Formula & System & Functional & Remark & Result \\
\hline
the reaction CHCCH2O* → CHCCHO* + H* on Co(0001) & - & r2SCAN+rVV10//rev-vdW-DF2 & the same calculation in rev-vdW-DF2 missed its lab check & reaction barrier measured from the adsorbed reactant 0.99 eV \\
the reaction Al(Me-amd)* → Al* + Me-amd* on Al/Cu-terminated θ-CuAl2(101) & Me-amd: N,N'-dimethylacetamidinate & r2SCAN+rVV10//rev-vdW-DF2 & the same calculation in rev-vdW-DF2 missed its lab check & reaction barrier measured from the adsorbed reactant 0.69 eV \\
SiH₃Cl(ads) → SiH₃(ads) + Cl(ads) on Me-amd-precovered (3.2 nm⁻²) Co/Si-terminated CoSi(100) & 1.56 nm² cell, Me-amd: N,N'-dimethylacetamidinate & optB88-vdW//rev-vdW-DF2 & the same calculation in rev-vdW-DF2 missed its lab check on clean surfaces' barriers; the surface itself rearranges; the layer rearranges into a higher form than its reference, and a lower one may exist; it may split as it lands; the layer has a lower arrangement that the search missed & reaction barrier measured from the adsorbed reactant 0.70 eV \\
reaction Ni(CH2CHCH2)(Cp)* → Ni(CH2CHCH)(Cp)* + H* on Ni/Si-terminated NiSi(111) precovered with 2.6 Si per nm² & surface cell area 1.16 nm² & optB88-vdW//rev-vdW-DF2 & the same calculation in rev-vdW-DF2 missed its lab check on clean surfaces' barriers & reaction barrier measured from the adsorbed reactant 1.20 eV \\
the reaction HCl* → Cl* + H* on Ni-terminated δ-Ni2Si(100) (axes b < a < c) precovered with 3.8 SiCl per nm² & 1.05 nm² cell & RPBE//rev-vdW-DF2 & - & reaction barrier measured from the adsorbed reactant 0.22 eV; reverse barrier height, E_b,rev, from products at infinite separation on the surface 0.80 eV \\
reaction Ru(dmbd)(CO)3* → Ru(CH3C(CH2)C(CH2)CH2)(CO)3* + H* on Al-terminated RuAl(100) precovered with 4.3 C2H5 per nm² & 1.61 nm² cell, dmbd: 2,3-dimethylbutadiene & optB88-vdW//rev-vdW-DF2 & the same calculation in rev-vdW-DF2 missed its lab check on clean surfaces' barriers & reaction barrier measured from the adsorbed reactant 1.71 eV; transition-state energy relative to the gas-phase reactant 0.90 eV \\
HCOOH* dissociation to HCOO* + H* on CO/Ir(111) with 7.8 CO species/nm² & surface cell area 1.03 nm² & rev-vdW-DF2 & this method missed its lab check on clean surfaces' barriers; the layer rearranges into a higher form than its reference, and a lower one may exist & reaction barrier measured from the adsorbed reactant 0.46 eV; reverse barrier height, E_b,rev, from products at infinite separation on the surface 0.98 eV; TS energy shift, covered minus clean surface, gas-referenced 0.29 eV \\
Ta(CH₃O)₄(NH)* decomposition to Ta(CH₃O)₄* and NH* over the N-terminated (101̄1) facet of epsilon-TaN & - & rev-vdW-DF2 & this method missed its lab check & reaction barrier measured from the adsorbed reactant 0.30 eV \\
CH₃NH₂* → CH₃NH* + H* on Si/Ti-terminated Ti₅Si₃(0001) & - & rev-vdW-DF2 & this method missed its lab check; the program warned about an electronic state & reaction barrier measured from the adsorbed reactant 0.68 eV; transition-state energy relative to the gas-phase reactant -0.74 eV \\
(CH₃)₂NNH₂* dissociation to CH₃N(CH₂)NH₂* + H* on CO/Rh(111) with 9.9 CO species/nm² & surface cell area 1.01 nm² & r2SCAN+rVV10//rev-vdW-DF2 & the same calculation in rev-vdW-DF2 missed its lab check on clean surfaces' barriers; the layer rearranges into a higher form than its reference, and a lower one may exist; the slab's lower magnetic state isn't used & reaction barrier measured from the adsorbed reactant 0.85 eV; TS energy shift, covered minus clean surface, gas-referenced 0.02 eV \\
CH₃CH₂OH* → CH₂CH₂OH* + H* on Ru(0001) at a DMPD precoverage of 1.3 nm⁻² & 1.59 nm² cell, dmpd: 2,4-dimethylpentadienyl & optB88-vdW//rev-vdW-DF2 & the same calculation in rev-vdW-DF2 missed its lab check on clean surfaces' barriers & reaction barrier measured from the adsorbed reactant 0.74 eV; reverse barrier height, E_b,rev, from products at infinite separation on the surface 0.87 eV \\
the reaction Al(N(CH3)2)(dmap)* → Al(dmap)* + N(CH3)2* on Al-terminated Ni2Al3(10-11) & dmap: 1-dimethylamino-2-propoxide & rev-vdW-DF2 & this method missed its lab check & reaction barrier measured from the adsorbed reactant 1.06 eV \\
the reaction Hf(NH3)I* → Hf(NH2)(HI)* on Hf/N-terminated HfN(100) & - & optB88-vdW//rev-vdW-DF2 & the same calculation in rev-vdW-DF2 missed its lab check; probably too high; only an estimate, as no saddle converged; a reactant or product has no intact minimum & reaction barrier measured from the adsorbed reactant 0.96 eV \\
CH₂CC* → CH₂* + C2* on Al-terminated NiAl(100) & - & rev-vdW-DF2 & this method missed its lab check & reaction barrier measured from the adsorbed reactant 1.70 eV \\
reaction CO* → C* + O* on Si-terminated tetragonal WSi2(112) precovered with 14.5 Si per nm² & surface cell area 1.24 nm² & optB88-vdW//rev-vdW-DF2 & the same calculation in rev-vdW-DF2 missed its lab check on clean surfaces' barriers; the surface itself rearranges; the search may have missed a lower arrangement of the layer & reaction barrier measured from the adsorbed reactant 0.25 eV; transition-state energy relative to the gas-phase reactant -0.93 eV; TS energy shift, covered minus clean surface, gas-referenced -0.97 eV \\
dissociation of adsorbed Ni(CH₂CHCH₂) into adsorbed Ni(CH₂CHCH) and H on Ni(111) & - & rev-vdW-DF2 & this method missed its lab check & reaction barrier measured from the adsorbed reactant 0.57 eV \\